DFT results

Task: estimate the rev-vdW-DF2 result for Si-terminated C54-TiSi2(111) with subsurface interstitial P (axes a < b < c, 1.5 P atoms/nm², most stable site 2.15 to 4.3 Å deep) (remark: the clean surface is partly reconstructed; metastable, as a structure with a displaced host atom lies over 1 eV lower).
Answer: z(P) − z(top atoms of clean surface) -3.33 Å, shortest P–Si distance 2.22 Å, shortest P–Ti distance 2.49 Å and Bader net atomic charge Q(P) -1.76 e

Q: What does rev-vdW-DF2 give for the P penetration TS at Al3Ta(110) (Al-terminated) (1.4 P atoms/nm², between its most stable site on the surface and that 2.15 to 5 Å deep) (remark: the saddle leads to a state with a displaced host atom)?
A: The z(P) − z(top atoms of clean surface) is -4.55 Å, the shortest P–Al distance is 2.30 Å, the shortest P–Ta distance is 2.34 Å and the Bader net atomic charge Q(P) is -1.92 e.

Q: What does rev-vdW-DF2 give for P in place of one Rh atom 4.3 Å below the Al/Rh-terminated RhAl(110) surface?
A: The z(P) − z(top atoms of clean surface) is -3.90 Å, the off-site relaxation distance of phosphorus is 0.52 Å, the shortest P–Al distance is 2.43 Å, the shortest P–Rh distance is 2.60 Å, the Bader net atomic charge Q(P) is -1.20 e and the maximum atomic displacement d_max in the host is 0.33 Å.

Task: estimate the rev-vdW-DF2 result for an interstitial phosphorus impurity just beneath the (110) face of tungsten (1.8 P atoms/nm², most stable site 2.15 to 4.3 Å deep).
Answer: z(P) − z(top atoms of clean surface) -4.31 Å, shortest P–W distance 2.12 Å and Bader net atomic charge Q(P) -0.94 e